Simulation summary

Task: estimate the MS2 result for a (100) film of CoNi3Si4 (film thickness ~8 Å, plane indexed on the ordered lattice, Sn replacing the outermost Si atoms).
Answer: WF 4.75 eV

Task: estimate the PBE result for the (100) surface of TaAs2 (C2/m) (16.2 Å film).
Answer: WF 4.78 eV

Q: What does PBE give for a (100) slab of tetragonal Na2Au (I4/mcm, #140) (film 11.1 angstroms in thickness)?
A: The WF is 2.51 eV.

Q: What does rev-vdW-DF2 give for the (110) surface of Li2AgGe (Fm-3m) (8.7 Å film)?
A: The WF is 3.61 eV.

Task: estimate the PBE result for a (10-10) film of PdTe2 (about 11 Å thick, with Cl for the outermost Te).
Answer: WF 5.95 eV

Task: estimate the PBE result for the (010) surface of HfZr5N6 (C2/m) (14.5 Å film).
Answer: WF 2.94 eV

Task: estimate the r2SCAN+rVV10 result for a (10-10) slab of trigonal CoNi2Al3 (P-3m1, #164) (film 17.5 angstroms in thickness).
Answer: WF 4.52 eV

Task: estimate the PBE+D3(BJ) result for a sheet of monoclinic SbTaSe4 (Cm, #8) (number of layers: 3).
Answer: WF 5.36 eV

Task: estimate the PBEsol result for a (100) slab of tetragonal ordered Si1.5Ge0.5C (I-4m2, #119) (film 4.9 angstroms in thickness).
Answer: WF 5.01 eV

Task: estimate the r2SCAN result for a (0001) slab of 2H-gold (film 17.1 angstroms in thickness).
Answer: WF 5.22 eV
When Au (Fm-3m) is measured, the work function is 5.1 eV (approximate).

Task: estimate the PBE result for the (11-20) surface of AgAl (R-3m) (8.9 Å film).
Answer: WF 4.38 eV

Q: What does PBE give for a (11-20) slab of hexagonal vanadium monoselenide (P63/mmc, #194) (film 7.3 angstroms in thickness) (remark: not the ground state; doubtful)?
A: The WF is 4.42 eV.

Task: estimate the PBE+D3(BJ) result for a sheet of monoclinic NbWS3Se (C2/m, #12) (1-layer slab) (remark: doubtful).
Answer: WF 5.63 eV

Q: What does PBEsol give for a (11-20) film of AgCd (about 8 Å thick, with Zn for the outermost Ag)?
A: The WF is 4.25 eV.

Q: What does LDA give for a (100) slab of MnP-type cobalt monophosphide (film 7.5 angstroms in thickness)?
A: The WF is 5.11 eV.

Q: What does LDA give for a (001) slab of FeSi-type RhSn (film 5.1 angstroms in thickness)?
A: The WF is 4.66 eV.